Computed values

acid-promoted hydrolysis of the Ti–N linkage in Ti(OH)₃-NHTi(OH)₃, a molecular model of surface-oxidised titanium nitride, by H₃O⁺ in the aqueous phase, with 3 extra water molecules treated explicitly, 1 mol L⁻¹ etchant, via hydrolysis; LC-ωPBE-D3(BJ)/SMD//B3LYP-D4 (remark: this method missed its lab check; the change with temperature is unreliable; rough, as its top isn't a saddle; the metal has fewer neighbors than in many solids, so may react far more easily than its film; the metal may hold too few waters; ωB97M-V's barriers on metals are below measured ones; forms with a further bridge, which can be much lower, were left out); log10 k (Eyring, per bond, k in s⁻¹, 80 °C, 1 M etchant): 8.5; log10 k (Eyring, per bond, k in s⁻¹, 160 °C, 1 M etchant): 9.4
polar orthorhombic (Pca21) ZrO₂ with Eu on 12.5% of the cation sites and compensating vacancies on 3.12% of the O sites, no applied stress, random alloy modelled by one Zr₂₈Eu₄O₆₂ SQS, single-domain, axis convention: 1 the longest axis, 3 parallel to P on the fluorite-referenced branch; DFT (r2SCAN) (remark: not checked against measurements; a more distorted form of the stress-free polar phase is lower; functionals disagree widely); piezoelectric tensor element e33: -0.90 C m⁻²
gaseous SiCl2Br2, name: dibromodichlorosilane; binary-encounter-Bethe (BEB) theory on G0W0 levels//ωB97X-D3(BJ) (remark: this method missed its lab check); peak total electron-impact ionisation cross-section: 17.4 Å²
amorphous Ta3N5, reaction Ta-N + HBr → Ta-Br + H-N of one molecule with one Ta-N bond, at one 2.12 Å bond picked as typical, with the attacked Ta bonded to 6 N, and the leaving N to 4 Ta at angles of 88°, 99° and 171° to the bond; rev-vdW-DF2 on r²SCAN+rVV10 geometries (remark: the same calculation in r2SCAN+rVV10 missed its lab check on reaction energies; a learned potential made the glass; other bonds change too; the search is unsure in glasses with a metal); reaction energy relative to the gas-phase molecule and the pristine glass (negative = exothermic): 2.18 eV
gas-phase ion-pair formation e⁻ + Mg(EtCp)F → Mg(EtCp)⁺ + F⁻ + e⁻; PBE0-D3(BJ)//ωB97X-D3(BJ) (remark: not checked against measurements); reaction threshold energy from thermochemistry at 0 K: 9.09 eV
pristine Ir(111) slab, band of the symmetric Pt-C stretch of CH3 bonded to Pt (one mode per cell) at the reacting site after the step Pt(MeCp)Me3 → Pt(MeCp)Me2* + Me*, cell area 1.0 nm²; r²SCAN+rVV10 (remark: such values missed their lab check in r2SCAN+rVV10; other bonds also changed, which the equation doesn't show; the product may have lower forms); harmonic wavenumber: 525 cm⁻¹; harmonic frequency ω of the deuterated analog (D for H): 484 cm⁻¹
NH₂/H-terminated Si(100)-(2×1) (one of each per dimer, all NH₂ on the same side of the dimer row), band of the twist of CH2 bonded to C and N (mixed with the wag of CH2 bonded to C and N; 3 modes per cell) at the reacting site after the step N-H* + Hf(NEtMe)4 → N-Hf(NEtMe)3* + HNEtMe, cell area 1.2 nm²; DFT (PBEsol) (remark: not checked against measurements; the product may have lower forms; rough, from few k-points); in-plane infrared intensity I_x + I_y per cell: 32 km/mol
amorphous indium gallium zinc oxide with an atomic ratio of In:Ga:Zn = 1:4:1, O atom (neighbours Ga at 1.95 Å (which has 5 O), Ga at 2.10 Å (5 O), In at 2.14 Å (5 O), In at 2.17 Å (6 O); 2.45 Å from the defect) at an O vacancy (charge 0; the missing O was bonded to 1 In, 2 Ga and 1 Zn; nearest metals Ga at 1.5 Å, Zn at 1.7 Å, Ga at 2.3 Å, In at 2.3 Å and Ga at 3.5 Å); DFT (r2SCAN) (remark: not checked against measurements; a learned potential made the glass; with the core hole its sign may differ); initial-state oxygen 1s core-electron binding energy minus its mean value in the film without defects: 0.54 eV; change in the atom's initial-state O 1s binding energy on introducing the defect: 0.39 eV